Simulation summary

With r²SCAN+rVV10, we obtain for Mn$_{2}$Ga$_{2}$S$_{5}$ (No. 164) a mean Li half-cell voltage on discharge to 0.05 V of 1.14 V, a gravimetric Li capacity (0.05 V lower cut-off) of 916 mAh/g and a ΔV/V$_{0}$ after Li uptake to a lower cutoff of 0.05 V of 95 %.
With DFT-r2SCAN, we obtain for Pa2VO6 (C2/c) a mean Li half-cell voltage on discharge to 0.05 V of 0.32 V, a gravimetric Li capacity (0.05 V lower cut-off) of 528 mAh/g and a ΔV/V$_{0}$ after Li uptake to a lower cutoff of 0.05 V of 84 %.
With r²SCAN+rVV10, we obtain for YSc$_{2}$S$_{4}$ (No. 63) a mean Li half-cell voltage on discharge to 0.05 V of 0.35 V, a gravimetric Li capacity (0.05 V lower cut-off) of 524 mAh/g and a ΔV/V$_{0}$ after Li uptake to a lower cutoff of 0.05 V of 62 %.
With DFT-r2SCAN, we obtain for CrPuS$_{3}$ (No. 62) a mean Li half-cell voltage on discharge to 0.05 V of 0.93 V, a gravimetric Li capacity (0.05 V lower cut-off) of 410 mAh/g and a ΔV/V$_{0}$ after Li uptake to a lower cutoff of 0.05 V of 88 %.
Calculations on MnPa$_{2}$O$_{6}$ (No. 71) with r²SCAN+rVV10 yield a mean Li half-cell voltage on discharge to 0.05 V of 0.39 V, a gravimetric Li capacity (0.05 V lower cut-off) of 525 mAh/g and a ΔV/V$_{0}$ after Li uptake to a lower cutoff of 0.05 V of 81 %.
With DFT-r2SCAN, we obtain for CrThS$_{3}$ (No. 11) a mean Li half-cell voltage on discharge to 0.05 V of 0.80 V, a gravimetric Li capacity (0.05 V lower cut-off) of 423 mAh/g and a ΔV/V$_{0}$ after Li uptake to a lower cutoff of 0.05 V of 75 %.
With r²SCAN+rVV10, we obtain for UZr2O6 (Pmmn) a mean Li half-cell voltage on discharge to 0.05 V of 0.44 V, a gravimetric Li capacity (0.05 V lower cut-off) of 262 mAh/g and a ΔV/V$_{0}$ after Li uptake to a lower cutoff of 0.05 V of 46 %.
Calculations on ScCrS2 (P-3m1) with DFT-r2SCAN yield a mean Li half-cell voltage on discharge to 0.05 V of 0.67 V, a gravimetric Li capacity (0.05 V lower cut-off) of 666 mAh/g and a ΔV/V$_{0}$ after Li uptake to a lower cutoff of 0.05 V of 86 %.
With DFT-r2SCAN, we obtain for CrTiS$_{2}$ (No. 11) a mean Li half-cell voltage on discharge to 0.05 V of 0.99 V, a gravimetric Li capacity (0.05 V lower cut-off) of 654 mAh/g and a ΔV/V$_{0}$ after Li uptake to a lower cutoff of 0.05 V of 96 %.
With DFT-r2SCAN, we obtain for corundum-type In$_{2}$S$_{3}$ (metal: Li, role: anode) a mean Li half-cell voltage on discharge to 0.05 V of 0.84 V, a gravimetric Li capacity (0.05 V lower cut-off) of 1206 mAh/g and a ΔV/V$_{0}$ after Li uptake to a lower cutoff of 0.05 V of 199 %.
Calculations on UNb$_{2}$O$_{7}$ (No. 63) with DFT-r2SCAN yield a mean Li half-cell voltage on discharge to 0.05 V of 0.74 V, a gravimetric Li capacity (0.05 V lower cut-off) of 700 mAh/g and a ΔV/V$_{0}$ after Li uptake to a lower cutoff of 0.05 V of 72 %.
Calculations on CuPa$_{2}$O$_{6}$ (No. 14) with DFT-r2SCAN yield a mean Li half-cell voltage on discharge to 0.05 V of 0.64 V, a gravimetric Li capacity (0.05 V lower cut-off) of 517 mAh/g and a ΔV/V$_{0}$ after Li uptake to a lower cutoff of 0.05 V of 83 %.
Calculations on Ti2VS4 (C2/m) with r²SCAN+D4 yield a mean Li half-cell voltage on discharge to 0.05 V of 0.88 V, a gravimetric Li capacity (0.05 V lower cut-off) of 780 mAh/g and a ΔV/V$_{0}$ after Li uptake to a lower cutoff of 0.05 V of 95 %.
With DFT-r2SCAN, we obtain for Li$_{8}$SnO$_{6}$ (No. 148) (metal: Li, role: anode) a mean Li half-cell voltage on discharge to 0.05 V of 0.88 V, a gravimetric Li capacity (0.05 V lower cut-off) of 818 mAh/g and a ΔV/V$_{0}$ after Li uptake to a lower cutoff of 0.05 V of 83 %.
Calculations on RbW$_{2}$O$_{6}$ (No. 227) with DFT-r2SCAN yield a mean Li half-cell voltage on discharge to 0.05 V of 1.20 V, a gravimetric Li capacity (0.05 V lower cut-off) of 586 mAh/g and a ΔV/V$_{0}$ after Li uptake to a lower cutoff of 0.05 V of 97 %.
With DFT-r2SCAN, we obtain for Np$_{2}$Pu$_{3}$Nb$_{2}$O$_{12}$ (No. 12) a mean Li half-cell voltage on discharge to 0.05 V of 0.33 V, a gravimetric Li capacity (0.05 V lower cut-off) of 406 mAh/g and a ΔV/V$_{0}$ after Li uptake to a lower cutoff of 0.05 V of 58 %.